Computed values

| Compound | Symmetry | System | Method | Remark | Defect formation energy [eV] |
|---|---|---|---|---|---|
| antifluorite lithium selenide | Fm-3m | neutral selenium self-interstitial (Se_i), 48-atom supercell, Se-rich conditions | r²SCAN | doubtful: it includes the strain energy of another functional's geometry | 1.80 |
| rutile (titanium dioxide) | - | neutral fluorine interstitial (F_i), 24-atom supercell, O-rich conditions | r²SCAN | doubtful: it includes the strain energy of another functional's geometry | 1.21 |
| Sc4YN5 | C2/m | neutral vacancy on the scandium sublattice (V_Sc) (site 2 of 2), pure-element reservoirs, 30-atom supercell | BLYP | doubtful: it includes the strain energy of another functional's geometry | 8.77 |
| AgLi4F5 | C2/m | neutral lithium self-interstitial (Li_i), pure-element reservoirs, 30-atom supercell | GGA-PBE | doubtful: it includes the strain energy of another functional's geometry | 0.67 |
| ordered Ga0.5Al0.5B2N3 | Cm | neutral vacancy on the nitrogen sublattice (V_N) (site 4 of 6), pure-element reservoirs, 36-atom supercell | r²SCAN | - | 4.84 |
| Ti2CN | Pmmn | neutral nitrogen antisite on the carbon site (N_C), pure-element reservoirs, 32-atom supercell | GGA-PBEsol | - | -2.00 |
| WNbSe4 | Pmmn | neutral lithium interstitial (Li_i), pure-element reservoirs, 24-atom supercell | DFT-LDA | doubtful: it includes the strain energy of another functional's geometry | -1.82 |
| In5PAs3Sb | Cm | neutral In vacancy (site 4 of 5), 30-atom cell, from the pure elements | GGA-PBE | doubtful: it includes the strain energy of another functional's geometry | 2.39 |
| TaCrSe4 | P-6m2 | neutral vacancy on the tantalum sublattice (V_Ta), pure-element reservoirs, 24-atom supercell | GGA-PBEsol | doubtful: it includes the strain energy of another functional's geometry | 3.82 |
| beta-silicon nitride | - | neutral nitrogen self-interstitial (N_i), 28-atom supercell, Si-rich conditions | GGA-PBEsol | - | 7.30 |
| LiSbTe2 | P-3m1 | neutral vacancy on the tellurium sublattice (V_Te), pure-element reservoirs, 36-atom supercell | r²SCAN | doubtful: it includes the strain energy of another functional's geometry | 1.66 |
| Ti4C3N | R-3m | neutral C vacancy (site 2 of 2), 32-atom cell, from the pure elements | GGA-PBEsol | doubtful: it includes the strain energy of another functional's geometry | 1.04 |